Task: estimate the LAK with a full core hole on r²SCAN geometries result for an O atom (neighbours Ga at 1.90 Å (which has 4 O), Zn at 1.99 Å (4 O), Zn at 2.19 Å (5 O), In at 2.25 Å (6 O)) in amorphous InGaZnO4 (cooled at 3 K/ps) (defect-free, quenched sample 2, 1 eV broadening, energy scale calibrated to ZnO's measured peak) (remark: not checked against measurements; a learned potential made the glass).
Answer: σ_peak (O K-edge absorption, 1st of 2 peaks) 1.06 Mb and σ_abs at O K-edge peak 2 of 2 1.04 Mb